First-principles data

formula  symmetry  measured  method  result
PbSnS3  Pnma  density = 6.01 g/cm³ (orthorhombic, calculated from X-ray cell)  r2SCAN+rVV10  energy above hull 0.0 meV/atom; cohesive energy 3.76 eV/atom; density 5.96 g/cm³; formation energy with spin-orbit coupling -0.549 eV/atom
NiMn$_2$O$_8$  No. 147  -  r2SCAN+U+rVV10  bulk over shear modulus 1.15; longitudinal sound speed 4.04 km/s; transverse sound speed 2.56 km/s; mean sound speed 2.82 km/s; Debye temperature 356 K; minimum lattice thermal conductivity 0.92 W/(m K)
CaNi$_6$Si$_4$  No. 187  -  r2SCAN  field gradient Vzz (Ca) -1.50 ×10²¹ V/m²; field gradient's asymmetry (Ca) 0.00; quadrupole coupling size (Ca) 1.48 MHz; highest NQR line (Ca) 0.317 MHz
As3Se2  R-3m  -  r2SCAN+rVV10  states at the Fermi level per eV per atom of its element (As 4s) 0.10; states at the Fermi level per eV per atom of its element (As 4p) 0.17; states at the Fermi level per eV per atom of its element (Se 4p) 0.58
Pd$_3$Pb$_2$Te$_2$  No. 59  -  HSE06  computed band gap with spin-orbit coupling 0.00 eV
CaLaTe2  R-3m  -  r2SCAN+rVV10  permittivity at 633 nm (ε1) 3.4; permittivity at 633 nm (ε2) 2.1
Au$_3$NbTe$_2$Se$_2$  No. 35  -  r2SCAN+rVV10  energy above hull 129 meV/atom; cohesive energy 3.87 eV/atom; density 8.02 g/cm³; formation energy with spin-orbit coupling -0.288 eV/atom
Ni6Si2P  P-62m  -  r2SCAN  elastic constant (C11) 328 GPa; elastic constant (C12) 156 GPa; elastic constant (C13) 198 GPa; elastic constant (C33) 209 GPa; elastic constant (C44) 116 GPa